First-principles data

Calculations on wurtzite beryllium sulfide (P6$_{3}$mc, #186) (at 4.5 GPa) with GGA-PBEsol yield a lowest Γ-point phonon frequency excluding acoustic modes (imaginary reported as negative) of 153.4 cm⁻¹, a κ$_{l}$,avg (300 K) of 204.2 W m-1 K-1, a 300 K lattice thermal conductivity (LTC) transverse to the c axis of 211.9 W m-1 K-1, a κ$_{L}$,c(300 K) of 188.7 W m-1 K-1 and a mean phonon thermal conductivity κ$_{ph}$ at 300 K, excluding phonon-isotope scattering of 232.9 W m-1 K-1.
With PET-OMat-S+D3(BJ) (machine-learned potential), we obtain for Ga$_{5}$P$_{2}$As$_{2}$Sb (R3m, #160) (at 6 GPa) a lowest Γ-point phonon frequency excluding acoustic modes (imaginary reported as negative) of 31.26 cm⁻¹.
With LDA, we obtain for GeSc$_{2}$Te$_{4}$ (R$\bar{3}$m, #166) a lowest Γ-point phonon frequency excluding acoustic modes (imaginary reported as negative) of 46.95 cm⁻¹.
Calculations on Pb6S5Te (C2/m) with HSE yield a lowest Γ-point phonon frequency excluding acoustic modes (imaginary reported as negative) of -39.85 cm⁻¹.
With HISS, we obtain for δ-AuSn (P63/mmc) (+1% uniaxial strain along [1-100]) a lowest Γ-point phonon frequency excluding acoustic modes (imaginary reported as negative) of 51.84 cm⁻¹.
With r²SCAN, we obtain for AlGa3P4 (P3m1) (+5.4% shear strain between [0001] and [1-100]) a lowest Γ-point phonon frequency excluding acoustic modes (imaginary reported as negative) of 65.79 cm⁻¹.
With vdW-DF2, we obtain for NiSi2 (Fm-3m) (+2% uniaxial strain along [110]) a lowest Γ-point phonon frequency excluding acoustic modes (imaginary reported as negative) of 247.6 cm⁻¹.
With SevenNet-l3i5 (machine-learned potential), we obtain for TaPd$_{2}$ (Immm, #71) (-1.5% biaxial strain in the (100) plane) a lowest Γ-point phonon frequency excluding acoustic modes (imaginary reported as negative) of 98.24 cm⁻¹.
Calculations on PtCuGa2 (I-4m2) with r²SCAN yield a lowest Γ-point phonon frequency excluding acoustic modes (imaginary reported as negative) of 98.21 cm⁻¹.
With r2SCAN+D3(BJ)-ATM, we obtain for cubic perovskite calcium stannate (Pm$\bar{3}$m, #221) a lowest Γ-point phonon frequency excluding acoustic modes (imaginary reported as negative) of -124.8 cm⁻¹, a relative permittivity ε$_{r}$ (electronic contribution, averaged over directions) of 3.772, a mean long-wavelength refractive index of 1.942 and a birefringence n$_{∥}$ − n$_{⊥}$ relative to the optic axis of 0.000.
Calculations on Ta$_{3}$Ti$_{5}$ (P4/mmm, #123) with GGA-PBEsol (remark: doubtful: it relaxed to a cell whose proportions differ from the given one's by over 8%) yield a lowest Γ-point phonon frequency excluding acoustic modes (imaginary reported as negative) of 48.80 cm⁻¹.
Calculations on Ni3In2Bi (P-6m2) with HSE yield a lowest Γ-point phonon frequency excluding acoustic modes (imaginary reported as negative) of 83.82 cm⁻¹.